| compound | symmetry | method | result |
|---|---|---|---|
| tetragonal silver indium selenide AgIn5Se8 | P-42m | r2SCAN+rVV10 | elastic shear modulus 15 GPa; Young's modulus E 40 GPa |
| HfVB4 | P6/mmm | DFT (PBEsol) | ωln 40.2 meV; λ × mean-squared phonon energy 919 meV² |